First-principles data

formula	symmetry	system	method	result
CaCo2P2	-	(100) surface slab, about 8 Å thick (on the ordered crystal's own axes), with Ba for the outermost Ca	PBEsol	nearest-neighbor distance averaged over all atoms 2.328 Å; thickness between the outermost atoms 6.899 Å; d_NN between a substituted site and the rest of the film 3.147 Å
(100) ScTiTaO6 surface	P4_2nm	4.7 Å film	r2SCAN	nearest-neighbor distance averaged over all atoms 1.866 Å; distance between the top and bottom atomic planes of the slab 4.329 Å; shortest interatomic distance d_min 1.767 Å
(11-20) MgCrF6 surface	P312	4.8 Å film	r2SCAN	nearest-neighbor distance averaged over all atoms 1.823 Å; distance between the top and bottom atomic planes of the slab 5.616 Å; shortest interatomic distance d_min 1.702 Å
TaPtS2Se2	Cm	sheet, 2 layers	r²SCAN+D3(BJ)	nearest-neighbor distance averaged over all atoms 2.440 Å; thickness between the outermost atoms 9.165 Å; average interlayer spacing 5.959 Å